Calculations on single Pt atom on freestanding graphene with a divacancy reconstructed into three pentagons and three heptagons with rev-vdW-DF2 on r2SCAN+rVV10 geometries (remark: the same calculation in r2SCAN+rVV10 missed its lab check) yield a binding energy (at its deepest site, against the free atom, positive if bound) of 2.74 eV, an energy relative to the free atom (at the transition state for passing through) of 0.30 eV, an energy relative to an adatom on the pristine sheet (at its deepest site) of -0.89 eV and an energy relative to an adatom on the pristine sheet (at the transition state for passing through) of 2.16 eV.
Calculations on gaseous C(OH)2⁺ (doublet, cation of: dihydroxocarbon) with ωB97X-D3(BJ) yield a C-O distance (center to ligand) of 1.249 Å and a O-C-O angle of 123 degrees.
With rev-vdW-DF2//r2SCAN+rVV10, we obtain for the ligand transfer F* + SiCl4 → Cl* + SiFCl3, which hands Cl to a top Al atom (originally bonded to 3 O and 3 F; already with 1 Cl in place of as many F) on fluorinated α-Al₂O₃(0001) with 15.3 F/nm² (1.37 nm² slab cell) (remark: not checked against measurements; a surface atom is also pulled from its site; the product has a lower form) a reaction energy (from the separated reactants to the separated products) of 1.64 eV and a desorption energy of the gaseous product of 0.34 eV.
Calculations on an adsorbed vanadium atom on the Al-terminated (101) facet of Al₃V in the D0_22 phase (ideal surface with the energetically preferred termination) with r2SCAN + transition-state theory with r2SCAN vibrations (remark: this method missed its lab check on pure metals' adatoms; its lowest form is V on Al's site plus Al adatom; uses lower magnetic states in which it wasn't relaxed; this ideal face wouldn't be stable in equilibrium) yield a log10 of the defect's own diffusion coefficient in cm²/s at 300 °C (along [010]) of -14.9, a log10 of the surface mass-transport diffusivity δD in cm³/s at 100 °C (along [010], stoichiometric crystal) of -32.4, a log10 of the surface mass-transport diffusivity δD in cm³/s at 300 °C (along [010], stoichiometric crystal) of -24.7 and a log10 of the surface mass-transport diffusivity δD in cm³/s at 400 °C (along [010], stoichiometric crystal) of -22.5.
With ωB97M-V//r2SCAN+rVV10, we obtain for the reaction H* + H* → H2(g) (recombinative desorption; both atoms leave one Ge atom) with both atoms from the first of two neighbouring top atoms that aren't dimerised (GeH-H and GeH-H) on H-passivated Si(001)-(2×1) (in-plane supercell area 2.36 nm²) (remark: not checked against measurements) a reaction energy (to the separated products) of 1.13 eV and a reaction energy (to the adsorbed products, before desorption) of 1.27 eV.
With DFT-HSE06, we obtain for a Si dangling bond (backed by three N) with added S near the interface of SiO2 on Si3N4 (within non-crystalline Si₃N₄, 2.0 Å from interface no. 1) (remark: one site in one model; the site was built around H, so may be tight; a lower structure may be missing; not checked against measurements) a passivation reaction energy (negative if exothermic) exchanging atoms with orthorhombic S8 (Fermi level at mid-gap of amorphous Si3N4) of -1.59 eV and a passivation reaction energy (negative if exothermic) from H2S, releasing H2 (Fermi level at mid-gap of amorphous Si3N4) of -1.16 eV.
Calculations on C₂H₆* on mixed Ru/Si-terminated RuSi(110) (CsCl structure) with optB88-vdW//rev-vdW-DF2 (remark: the same calculation in rev-vdW-DF2 missed its lab check) yield an adsorption energy (negative if bound) of -0.30 eV and a formation energy (against CH4(g) and H2(g)) of 0.42 eV.
Calculations on an O atom (neighbours Ga at 1.80 Å (which has 4 O), Ga at 1.92 Å (5 O), In at 2.11 Å (5 O); 3.92 Å from the defect) at interstitial H (charge -1; as H on metal; nearest metals In at 1.8 Å, Zn at 2.1 Å, In at 2.6 Å, Zn at 2.8 Å and In at 3.0 Å) in a-In–Ga–Zn–O with cation ratio In:Ga:Zn = 4:1:1 with LAK ΔSCF on r2SCAN geometries (remark: not checked against measurements; a learned potential made the glass; usually not the lowest form at this charge; without the cell's charged background, about 0.2 eV higher per unit of positive charge) yield a core-level O 1s binding-energy shift (relative to its element's mean in the defect-free film) of 0.07 eV.
Calculations on SiH₂Cl₂ coadsorbed with a pre-existing Cp adlayer (1.9 per nm²) on Ni/Si-terminated NiSi(111) (slab cell with a surface area of 1.54 nm²) with optB88-vdW//rev-vdW-DF2 (remark: the same calculation in rev-vdW-DF2 missed its lab check on clean surfaces; an adsorbed state may be short-lived; the clean surface's cell may differ in width) yield a change in adsorption energy from the clean surface (positive if weaker) of -0.09 eV.
Calculations on a carbon-for-indium substitution in indium arsenide (InAs) (charge state +1, free-carrier scattering neglected) with r2SCAN + T-matrix and Boltzmann transport (remark: this method missed its lab check on dopants that give free carriers; the defect's scattering is probably a little low; the host's gap nearly or wholly closes in this functional) yield a threshold defect concentration (lowering the lattice thermal conductivity at 300 K by 10%) of 1.1e+19 cm⁻³ and a threshold defect concentration (lowering the lattice thermal conductivity at 300 K by 50%) of 1.9e+20 cm⁻³.
Calculations on atomic O adsorbed on hydroxylated monoclinic HfO2(-111), with 2.3 terminal OH and 2.3 bridging OH per nm² (surface coverage 0.76 /nm²) with r2SCAN+rVV10 yield a shortest bond from adsorbate O to surface Hf of 2.12 Å and a shortest bond from adsorbate O to surface O of 1.48 Å.
With HSE06 on r2SCAN geometries, we obtain for an In atom (bonded to 6 O; 3.91 Å from the defect) at interstitial H (charge -1; as a hydroxyl; nearest metals Zn at 2.4 Å, Ga at 2.5 Å, In at 2.5 Å, In at 2.8 Å and Ga at 3.2 Å) in low-density amorphous structure of InGaZnO₄ at 5.53 grams per cubic centimetre (remark: such values missed their lab check, which had only other elements; a learned potential made the glass; metals trap two of the electrons, and in HSE06 such forms are almost never as stable as charge +1; includes a lasting rearrangement of the glass) a quadrupole coupling C_Q of ¹¹⁵In of -216 MHz.
With ωB97X-D3(BJ), we obtain for the transition state for the gas-phase addition reaction MoO₂I₂ + HCl → MoO(OH)ClI₂ (S = 0 pathway) a H-Cl distance (breaking bond) of 1.61 Å, a H-Cl Mayer bond order (breaking bond) of 0.44, a Mo-Cl distance (forming bond) of 2.77 Å, a Mo-Cl Mayer bond order (forming bond) of 0.52, a H-O distance (forming bond) of 1.18 Å and a H-O Mayer bond order (forming bond) of 0.48.
Calculations on a Si dangling bond (backed by two Si and one O) with added H near the interface of La-doped HfO2/SiO2 on Si(001) (bottom interface Si(001)/SiO₂, no. 4, 0.4 Å on the Si side) with DFT-HSE06 (remark: one site in one model; a lower structure may be missing; this method missed its lab check) yield a passivation reaction energy (negative if exothermic) exchanging atoms with H2 molecules (Fermi level at mid-gap of Si) of -1.39 eV.
Calculations on δ-YH₂ in Fm3̄m, no. 225 (r2SCAN-relaxed structure) with r2SCAN+SOC yield a mean Fermi velocity of 6.93 ×10⁵ m/s.
With DFT-PBEsol, we obtain for Rh(111)-supported Cu4 cluster (minimum-energy surface-parallel geometry) a shortest Cu-Cu distance within the cluster of 2.46 Å, a shortest distance to a surface Rh atom of 2.46 Å, a net Bader charge on the cluster of 0.42 e, a net Hirshfeld spin moment on the cluster of 0.0 μB and an adhesion energy against the free cluster frozen in this shape (positive if bound) of 8.29 eV.
Calculations on Zr2Sb in I4/mmm (r2SCAN structure) with PBEsol + Boltzmann transport with a constant mean free path (remark: not checked against measurements) yield a transverse orbital magnetoresistance Δρ/ρ (averaged over three axes, with field times mean free path at 100 T nm) of 2.4 %, a transverse orbital magnetoresistance Δρ/ρ (averaged over three axes, with field times mean free path at 1000 T nm) of 66 %, a longitudinal orbital magnetoresistance Δρ/ρ (averaged over three axes, with field times mean free path at 100 T nm) of 1.3 % and a longitudinal orbital magnetoresistance Δρ/ρ (averaged over three axes, with field times mean free path at 1000 T nm) of 22 %.
With HSE06 ΔSCF on r2SCAN+rVV10 geometries, we obtain for a Cl atom (in Cl4Si2; bonded to Si, and to Zr of the surface) of reacted Si2Cl6 (split into Cl4Si2 (on O and Zr) and 2 × Cl (on Zr)) on clean m-ZrO₂(1̄11) (at a coverage of 0.75/nm²) (remark: not checked against measurements; other products may be lower) a core-level Cl 2p3/2 binding-energy shift (relative to Cl bonded to Si in gaseous Si2Cl6) of -0.82 eV.
Calculations on c-CH₂CH₂CHCHCH/Ru(101̄1) with rev-vdW-DF2 yield a net Bader charge on the adsorbate of -0.37 e, a work function change on adsorption (one adsorbate per 0.93 nm²) of -1.04 eV and a highest harmonic wavenumber of the adsorbate of 3055 cm-1.
Calculations on the reaction RuCl4* → RuCl3* + Cl* on Al-terminated RuAl(100) with RPBE//rev-vdW-DF2 (remark: this method puts whole depositions too far uphill; a bond is so stretched that an adsorbate may be little more than its pieces) yield a reaction energy (each species adsorbed separately) of -0.48 eV.
Calculations on an O vacancy near the interface of SiO2 on Si0.75Ge0.25(001) strained to Si (2.0 Å into the amorphous SiO2 from interface 1, total charge 0, reaction: Si-Si + H2 → Si-H + H-Si) with DFT-HSE06 (remark: one path at one site in one model; may include a change elsewhere in the stack; the reactants have a lower arrangement; not checked against measurements) yield a forward barrier of 1.83 eV and a reaction energy (final less initial state) of -0.65 eV.
Calculations on InGaZnO4 (R3m) with Zr on 11.1% of the Ga sites (1.4×10²¹ cm⁻³) (crystal with Ga and Zn in separate layers, periodic array of neutral dopants, at the undoped r2SCAN lattice) with DFT-r2SCAN (remark: not checked against measurements) yield a mean linear lattice strain if the cell were freed of 0.637 %, a lattice strain along c if the cell were freed of 0.597 %, a lattice strain perpendicular to c if the cell were freed of 0.657 %, a linear lattice strain per dopant density of 4.67 Å³ and a calculated change in the band gap from the dopants' lattice strain alone of -0.073 eV.
Calculations on Mg on Si's site in 4H-SiC in P63mc (4H polytype, quasi-cubic (k) Si site, charge -2, no free-carrier scattering, 1e20 defects/cm³, averaged over directions) with r2SCAN + T-matrix and Boltzmann transport (remark: this method missed its lab check on dopants that give free carriers; the defect's scattering is probably a little low) yield a lattice thermal conductivity at 300 K (free paths limited by boundaries to 20 nm) of 26.9 W/(m K), a lattice thermal conductivity at 300 K (free paths limited by boundaries to 100 nm) of 64.5 W/(m K) and a lattice thermal conductivity at 300 K (free paths limited by boundaries to 1000 nm) of 145 W/(m K).
Calculations on the reaction Si-O + HCl → Si-Cl + H-O of one molecule with one Si-O bond in organosilicate glass (SiCOH) with one methyl group to three Si (modelled as Si30C10O55H30) (at one 1.63 Å bond picked as typical, with the attacked Si bonded to 3 O and 1 C, and the leaving O to 2 Si at an angle of 144° to the bond) with r2SCAN+rVV10 (remark: not checked against measurements; the glass is a bond-switching model) yield an energy of the molecule beside the bond before it reacts (relative to the free gas and the empty glass) of 0.29 eV.